Calculated properties

When B_Si–S_O in alpha-quartz silicon dioxide in P3221 (charge 0, C1 symmetry, local vibrational mode: the 2nd highest of 4) is calculated with HSE06 at r²SCAN's lattice (remark: its lab check passed, but had no case like this), the harmonic frequency ω is 1329 1/cm. We ran HSE06 at r²SCAN's lattice on B on Si's site next to a vacancy of Si in diamond cubic Si in Fd-3m (charge +1, C3v symmetry, local vibrational mode: the only one, 2-fold degenerate) and found that its harmonic frequency calculated in the 64-atom host supercell with one k-point is 697 1/cm. When Ca_Hf–N_O in m-hafnia (charge 0, at a 3-fold site of O, C1 symmetry, local vibrational mode: the only one, mainly a stretch of O-N) is calculated with RPBE at r²SCAN's lattice (remark: its lab check passed, but had no case like this), the harmonic frequency ω is 993 1/cm. We ran PBEsol at r²SCAN's lattice on Mg_Si–V_N in beta-silicon nitride (charge -1, Cs symmetry, local vibrational mode: the 2nd highest of 2, mostly of atoms other than the defect's Mg) (remark: may lie within the host's longitudinal optical band) and found that its harmonic frequency ω is 1163 1/cm. When Cl_C–Si_C in 4H-silicon carbide (4H polytype, charge +3, C1 symmetry, local vibrational mode: the highest of 2, in a phonon gap) is calculated with PBEsol at r²SCAN's lattice (remark: its lab check passed, but had no case like this), the harmonic frequency ω is 677 1/cm.